crystal & symmetry & theory & density [g/cm³] & energy above competing phases [meV/atom] & cohesive energy [eV/atom] & states at Fermi level [per eV per atom] \\
\hline
KMnTe2 & I-4m2 & r²SCAN & 4.31 & 127 & 2.90 & 0.38 \\